First-principles data

Within DFT-PBEsol, CsYHgSe3 (#63) (uniaxial strain ∥ [010]: +0.75%) is found to have a hole mass (harmonic mean over directions) of 0.395 m_e, an energy relative to the unstrained cell of 0.129 meV/atom and a uniaxial stress, positive in tension of 0.212 GPa.
Within DFT-PBEsol, PbZrO3 (P21/m) (+2.4% uniaxial strain along [010]) (remark: doubtful) is found to have a hole mass (harmonic mean over directions) of 1.028 m_e.
SrLaScO4 (#107) was studied in hybrid DFT (HSE06) (remark: doubtful), where its hole mass (harmonic mean over directions) equals 1.846 m_e.
SnGeSTe (Pm) (+3% uniaxial strain along [010]) was studied in rev-vdW-DF2, where its hole mass (harmonic mean over directions) equals 0.209 m_e, its energy relative to the unstrained cell equals 3.357 meV/atom and its uniaxial stress, positive in tension equals 1.365 GPa.
Within AM05, CsLaIn2Cl6 (R3) is found to have a hole mass (harmonic mean over directions) of 1.432 m_e.
Within DFT-PBEsol, SnReF6 (#148) (in the unit cell of PbReF6) (remark: doubtful) is found to have a hole mass (harmonic mean over directions) of 2.795 m_e.
Within mTASK, Al4BAs5 (#119) is found to have a hole mass (harmonic mean over directions) of 0.306 m_e.
CO (#62) (at 0.5 GPa) was studied in rev-vdW-DF2 (remark: doubtful), where its hole mass (harmonic mean over directions) equals 4.429 m_e.
Within BEEF-vdW, InAl3STe5 (#8) is found to have a hole mass (harmonic mean over directions) of 0.403 m_e.
C2P2O6Te2 (#15) (at 6 GPa) was studied in DFT (LDA), where its hole mass (harmonic mean over directions) equals 0.402 m_e.
Within AM05, KAgO2 (#47) is found to have a hole mass (harmonic mean over directions) of 1.701 m_e.
Within r2SCAN+D3(BJ), C2H3N (#14) (remark: doubtful) is found to have a hole mass (harmonic mean over directions) of 5.538 m_e.